DFT results

1. TeS₂ (tellurium disulfide) [C2, No. 5], atomically thin sheet, 1 layer thick: r2SCAN+D3(BJ) hole effective mass (harmonic mean over directions) 1.130 m0
2. Mg₂Al₂Se₃Te₂ [P3̄m1, No. 164]: r2SCAN+D4 hole effective mass (harmonic mean over directions) 0.711 m0
3. Cu₂C₂N₂TeS [Pm, No. 6]: HSE06 hole effective mass (harmonic mean over directions) 0.483 m0
4. Sn₃SiGe₄C₈ [Fmm2, No. 42]: r²SCAN hole effective mass (harmonic mean over directions) 0.358 m0, SiGeC₂–SnGeC₂ mixing energy (P4̄m2 endmembers as reference) 7.233 meV atom⁻¹
5. Li₂HOCl [P4mm, No. 99]: r2SCAN+rVV10 hole effective mass (harmonic mean over directions) 1.382 m0
6. CoFCl [P2₁/m, No. 11], atomically thin sheet, 1 layer thick: r2SCAN+rVV10 hole effective mass (harmonic mean over directions) 5.240 m0, largest atomic spin magnetic moment 2.634 Bohr magnetons
7. Ba2MgB2S6 [C2/m]: r²SCAN hole effective mass (harmonic mean over directions) 0.757 m0
8. Sn₂Ge₂RuP₄ [P1, No. 1]: PBEsol hole effective mass (harmonic mean over directions) 1.281 m0, Ge₄RuP₄–Sn₄RuP₄ mixing energy (P1 endmembers as reference) 33.44 meV atom⁻¹
9. NaLiBe₂As₂ [P3̄m1, No. 164]: TPSS hole effective mass (harmonic mean over directions) 0.361 m0
10. InSbSe [Pm, No. 6], atomically thin sheet, 1 layer thick: PBEsol+D3 hole effective mass (harmonic mean over directions) 3.334 m0
11. Cs₂N₃Br [P4/mbm, No. 127]: PBEsol (remark: doubtful) hole effective mass (harmonic mean over directions) 3.093 m0
12. wolframite-type gallium orthotantalate: PBEsol (remark: doubtful) hole effective mass (harmonic mean over directions) 2.074 m0